Simulation summary

Ni5Pt6In (space group P2/m) by DFT-r2SCAN → mean atoms-in-molecules (AIM) charge on Ni 0.42 e, mean atoms-in-molecules (AIM) charge on Pt -0.52 e, mean atoms-in-molecules (AIM) charge on In 0.99 e
B19 PdZr by DFT-r2SCAN → interband part of Im ε(ω) at a photon energy of 3 eV 9.9, interband part of Im ε(ω) at a photon energy of 5 eV 11
Ce-Pt-In compound Ce₂PtIn₈ (space group #123) by DFT-r2SCAN → density ρ 8.50 g/cm^3
Y-Ni-Sn compound YNi₃Sn₂ (space group #189) by DFT-r2SCAN → Y 4d partial density of states at the Fermi level per eV per Y atom 0.75, Ni 3d partial density of states at the Fermi level per eV per Ni atom 0.62, Sn 5s partial density of states at the Fermi level per eV per Sn atom 0.031, Sn 5p partial density of states at the Fermi level per eV per Sn atom 0.36
Sm₃Si₆N₁₁ (space group #100) by DFT-r2SCAN → E_form -1.53 eV atom⁻¹
zinc tantalum oxide ZnTaO₃ (space group #2) by DFT-r2SCAN → rigidity modulus 48.5 GPa, E 132 GPa, Poisson's ratio 0.36, density ρ 7.14 g/cm^3, incompressibility K 158 GPa, elastic anisotropy index Aᵁ 2.4
neptunium gold aluminum silicide Np₂Au₃Al₄Si₂ (space group #65) by DFT-r2SCAN → dNN(Si–Si) 2.41 Å, Au–Si nearest-neighbor distance 2.44 Å, Au–Al nearest-neighbor distance 2.57 Å, Np–Si nearest-neighbor distance 3.10 Å
Sr₆CoC₂N₇ (space group #18) by DFT-r2SCAN → magnetic moment 0.00 μ_B/atom
Li2CeAlH8 (space group P-1) by DFT-r2SCAN → effective mass of electrons at an angle of 11° to the crystallographic c axis 13 m0, effective electron mass at 20° to the [11̄0] direction 30 m0, effective electron mass at 22° to the [110] direction 36 m0
lithium silver rhodium bromide LiAg₂RhBr₆ (space group #146) by r2SCAN+rVV10 → mh (∥ ab) 2.4 m0, hole mass parallel to the c-axis 1.8 m0
Sr2Fe4GeP3 (space group Amm2) by DFT-r2SCAN → mean atomic volume 18.3 Å^3/atom
calcium silver fluoride Ca₄Ag₃F₁₂ (space group #204) by DFT-r2SCAN → saturation magnetization 0.038 T, Fermi-level spin polarization -100 %